DFT results

Within r²SCAN, As2 O9 Zn4 (P21/c, #14) is found to have a calculated lowest direct bandgap of 2.48 eV. Co1 F1 Li2 O4 P1 (Pnma, #62) was studied in HSE06, where its calculated lowest direct bandgap equals 4.86 eV. Within HSE06, Tl2CaBr8 (C2/m) is found to have a calculated lowest direct bandgap of 2.33 eV, a calculated Eg^SOC of 2.21 eV and a calculated smallest direct gap including spin–orbit coupling (SOC) of 2.21 eV. Within HSE06, C14H16N4O3 (P-1, #2) is found to have a calculated lowest direct bandgap of 3.35 eV and a calculated Eg^SOC of 3.34 eV.